DFT results

DFT (PBEsol) run on Ni_3 cluster on uncovered β-Mo2N(001), minimum-energy surface-parallel geometry finished: smallest Ni-Ni separation within the cluster = 2.44 Å, shortest adsorbate–N(surface) distance = 1.79 Å, cluster charge by Bader (QTAIM) partitioning = -0.79 e, net Hirshfeld spin moment of the cluster = 0.0 μB, cluster–substrate binding energy excluding the relaxation of the detached cluster (positive = bound) = 10.32 eV
r2SCAN+rVV10 run on cluster of 5 Ni atoms on the bare (0001) surface of α-Al2O3, minimum-energy surface-parallel geometry (remark: the flat form isn't level) finished: smallest Ni-Ni separation within the cluster = 2.26 Å, shortest adsorbate–O(surface) distance = 1.97 Å, cluster charge by Bader (QTAIM) partitioning = 0.02 e, net Hirshfeld spin moment of the cluster = 5.6 μB, cluster–substrate binding energy excluding the relaxation of the detached cluster (positive = bound) = 6.88 eV
DFT (PBEsol) run on Ni_4/θ-TaN(0001):NH (1 ML, on the next N sites), minimum-energy surface-parallel geometry (remark: a lower flat form between the capping groups may have been missed; the flat form may be barely stable, or a saddle; an idealized termination) finished: smallest Ni-Ni separation within the cluster = 2.14 Å, shortest adsorbate–H(surface) distance = 2.09 Å, cluster charge by Bader (QTAIM) partitioning = -0.24 e, net Hirshfeld spin moment of the cluster = 5.2 μB, cluster–substrate binding energy excluding the relaxation of the detached cluster (positive = bound) = 0.92 eV
DFT (PBEsol) run on Ni_2 on clean Ti-terminated TiN(111), minimum-energy surface-parallel geometry (remark: the program warned about an electronic state; the slab's magnetism may be an artefact) finished: smallest Ni-Ni separation within the cluster = 2.58 Å, shortest adsorbate–Ti(surface) distance = 2.36 Å, cluster charge by Bader (QTAIM) partitioning = -1.54 e, net Hirshfeld spin moment of the cluster = 0.2 μB, cluster–substrate binding energy excluding the relaxation of the detached cluster (positive = bound) = 8.31 eV